{"compound": "Ni₂Pd₃Fe₃Mn₂", "space_group": "P4mm", "system": "point defect Pt_Ni (next to 4 Fe, 4 Mn and 4 Ni), dopant: Pt, 25%", "method": "DFT-PBEsol", "remark": "not the ground state", "lattice constant a [Å]": 2.689, "lattice constant c [Å]": 17.89, "mean dopant-site bond length (CN = 12) [Å]": 2.624, "per-atom volume change ΔV/V0 [%]": 2.117}
{"compound": "V₂WO₆", "space_group": "P4₂/mnm", "system": "point defect Sn_V, site fraction 1/8", "method": "DFT (r2SCAN)", "lattice constant a [Å]": 4.641, "lattice constant c [Å]": 8.952, "mean dopant-site bond length (CN = 6) [Å]": 2.047, "per-atom volume change ΔV/V0 [%]": 1.813}
{"compound": "Nb7Mo", "space_group": "I4/mmm", "system": "Re substituting for Mo, 1 in 4", "method": "DFT (r2SCAN)", "lattice constant a [Å]": 4.627, "lattice constant c [Å]": 13.14, "mean dopant-site bond length (CN = 8) [Å]": 2.806, "per-atom volume change ΔV/V0 [%]": -0.295}
{"compound": "ScSe₂", "system": "film with its surfaces parallel to the (001) planes, ≈10-Å-thick layer", "method": "DFT-PBEsol", "lattice constant a [Å]": 3.819, "cell length b [Å]": 13.92, "mean nearest-neighbour distance [Å]": 2.529, "thickness between the outermost atoms [Å]": 8.782}
{"compound": "Zn₂MgSe₂Te", "space_group": "P3m1", "system": "point defect As_Se (site 4 of 4), site fraction 1/12", "method": "DFT (r2SCAN)", "lattice constant a [Å]": 4.154, "lattice constant c [Å]": 20.74, "mean dopant-site bond length (CN = 4) [Å]": 2.454, "per-atom volume change ΔV/V0 [%]": -0.385}
{"compound": "beta-Si₃N₄", "space_group": "P6₃/m", "system": "point defect Nb_Si, site fraction 1/18", "method": "DFT (r2SCAN)", "lattice constant a [Å]": 7.628, "lattice constant c [Å]": 2.944, "mean dopant-site bond length (CN = 4) [Å]": 1.974, "per-atom volume change ΔV/V0 [%]": 2.478}
{"compound": "Al₄InAs₂Sb₃", "space_group": "R3", "method": "DFT (r2SCAN)", "lattice constant a [Å]": 11.31, "lattice constant c [Å]": 52.65}
{"compound": "ordered In₀.₅Al₀.₅N", "space_group": "R3m", "system": "point defect As_N (next to 1 Al and 3 In), site fraction 1/16", "method": "DFT (r2SCAN)", "lattice constant a [Å]": 3.346, "lattice constant c [Å]": 33.55, "mean dopant-site bond length (CN = 4) [Å]": 2.343, "per-atom volume change ΔV/V0 [%]": 4.790}
{"compound": "CmSe₂", "space_group": "P4/nmm", "system": "point defect Te_Se (8-fold site), site fraction 1/16", "method": "DFT-PBEsol", "lattice constant a [Å]": 4.078, "lattice constant c [Å]": 8.325, "mean dopant-site bond length (CN = 8) [Å]": 2.999, "per-atom volume change ΔV/V0 [%]": 1.639}
{"compound": "W₃Ta₃C₂N₄", "space_group": "P3m1", "method": "DFT (r2SCAN)", "lattice constant a [Å]": 2.922, "lattice constant c [Å]": 17.14}
{"compound": "RhIr₂", "space_group": "I4/mmm", "method": "DFT (r2SCAN)", "lattice constant a [Å]": 2.713, "lattice constant c [Å]": 11.52, "density ρ [g/cm^3]": 19.10, "mean nearest-neighbour distance [Å]": 2.698, "closest atom–atom distance [Å]": 2.691}
{"compound": "Cu₅Pt₃", "space_group": "R3̄m", "system": "point defect Ni_Pt, site fraction 1/12", "method": "DFT (r2SCAN)", "lattice constant a [Å]": 5.342, "lattice constant c [Å]": 12.66, "mean dopant-site bond length (CN = 12) [Å]": 2.595, "per-atom volume change ΔV/V0 [%]": -1.348}